DFT results

Q: What does PBE give for Au2SnY [No. 225]?
A: The formation energy is -0.70 eV/atom.

Task: estimate the r2SCAN+rVV10 result for Mg2AsI [P-3m1].
Answer: volume 26.1 Å³/atom

Q: What does PBEsol, with HSE06's band energies give for P2SrZn2 [No. 164] (carriers: both)?
A: The electrons' density-of-states mass on HSE06's bands is 1.22 mₑ, the hole mobility from full matrix elements, along the best axis is 210 cm²/(V s), the hole mobility in the basal plane, where the crystal is tetragonal, trigonal or hexagonal is 210 cm²/(V s), the hole mobility along c, where the crystal is tetragonal, trigonal or hexagonal is 100 cm²/(V s), the weighted hole mobility, the mobility times the density-of-states mass to the power 3/2 is 58 cm²/(V s) and the momentum relaxation time of holes is 41 fs.

Task: estimate the PBEsol result for Pt2Ge [I4/mmm] (wavelength: 800, thickness: 10).
Answer: yellowness b* 7, chroma C* 7, share of sunlight that a flat surface absorbs 36 %, transmittance of daylight through a film 10 nm thick 30 %, width of the hyperbolic range of photon energy 0.00 eV and contrast of the reflectance between polarisations at 800 nm 31 points

Q: What does r2SCAN give for CaMgO6Te2 [No. 148]?
A: The highest vibration at Γ, without the longitudinal shift is 709 cm⁻¹, the strongest Raman line between 700 and 1400 cm⁻¹ is 705 cm⁻¹, the scattering efficiency of the strongest Raman line between 700 and 1400 cm⁻¹ is 662.9 10⁻⁹ per cm and steradian, the scattering efficiency of all the Raman lines between 700 and 1400 cm⁻¹, longitudinal ones aside is 662.9 10⁻⁹ per cm and steradian and the share of the strongest Raman line between 700 and 1400 cm⁻¹ in the spectrum's area is 59 %.

Q: What does r2SCAN+D4 give for Li3YBi2S6 [P-3m1]?
A: The theoretical Kane energy of the transition across the least direct gap is 0.57 eV and the theoretical height of the onset of absorption above the band gap is 0.53 eV.

Task: estimate the PBE against the same mixture result for Hf3Ni3Sb4 [No. 220] (compare: mixture).
Answer: energy in PBE above the mixture of its competing phases 18 meV per atom

Task: estimate the HSE06 result for P2Rb2Sn [No. 72].
Answer: theoretical band gap 1.99 eV

Task: estimate the r2SCAN+rVV10 result for AlHO2 [No. 160].
Answer: density 3.19 g/cm³, energy above competing phases 28 meV/atom and cohesive energy 5.47 eV/atom
When AlHO2 (diaspore, Pnma) is measured, the density is 3.44 g/cm³ (printed as specific gravity).

Task: estimate the PBEsol result for L10 AuCu.
Answer: net magnetic moment 0.00 μB/atom

Q: What does HSE06 give for half-Heusler LiMgSb?
A: The theoretical band gap is 1.67 eV.

Q: What does r2SCAN give for MnP-type GePt [No. 62]?
A: The net magnetic moment is 0.00 μB/atom.

Task: estimate the HSE06 result for BaBr2 [No. 57].
Answer: theoretical least direct gap 5.16 eV

Task: estimate the r2SCAN result for As3Sn4 [No. 166].
Answer: phonon-limited resistivity at 300 K along the best direction in r2SCAN 20.02 μΩ cm, ratio of the highest to the lowest resistivity by direction in r2SCAN 2.05, phonon-limited resistivity at 77 K by Ziman's formula in r2SCAN 4.63 μΩ cm, rise of the phonon-limited resistivity with temperature at 300 K in r2SCAN 0.349 % per K, Drude lifetime of the electrons at 300 K 8.2 fs and plasma energy in r2SCAN 4.96 eV

Q: What does r2SCAN, averaged at 300 K give for BaO8Tl2W2 [No. 166]?
A: The mean hole mass is 1.44 mₑ.

Task: estimate the r2SCAN+rVV10 result for Be2GeO4 [R-3].
Answer: density 3.91 g/cm³, energy above competing phases 4 meV/atom and cohesive energy 5.86 eV/atom
In the lab, it shows a density of 3.868 g/cm³ (R-3).

Task: estimate the PBEsol result for STi [No. 194].
Answer: phonon-limited resistivity at 300 K along the best direction 32.53 μΩ cm, ratio of the highest to the lowest resistivity by direction 1.14, phonon-limited resistivity at 77 K by Ziman's formula 2.99 μΩ cm, rise of the phonon-limited resistivity with temperature at 300 K 0.41 % per K, Drude lifetime of the electrons at 300 K 12.2 fs and plasma energy in PBEsol 3.36 eV

Q: What does r2SCAN give for Si12O23 [P1]?
A: The mean electron effective mass is 0.76 m_e.

Q: What does r2SCAN give for P3Pt4SiSr4 [No. 146]?
A: The net magnetic moment is 0.00 μB/atom.

Q: What does r2SCAN+rVV10, averaged at 300 K give for Sr4GeS5 [P21/m]?
A: The mean hole mass is 0.56 mₑ.

Q: What does r2SCAN+rVV10 give for HIrPSr [No. 156]?
A: The density is 7.73 g/cm³, the cohesive energy is 4.63 eV/atom and the states at Fermi level is 0.508 per eV per atom.

Task: estimate the HSE06 result for PbGeS3 [Pnma].
Answer: theoretical least direct gap 1.21 eV
In experiments on PbGeS3 (monoclinic, P21/c), the band gap is 2.4 eV.

Q: What does r2SCAN+rVV10 give for BaGeHgS4 [No. 40]?
A: The density is 4.83 g/cm³, the energy above competing phases is -11 meV/atom and the cohesive energy is 3.81 eV/atom.

Q: What does HSE06 give for R-Nb2O5 [C2/m]?
A: The theoretical band gap is 3.73 eV.
Experiment gives Nb2O5 (phase not stated) a band gap of 3.4 eV (approximate).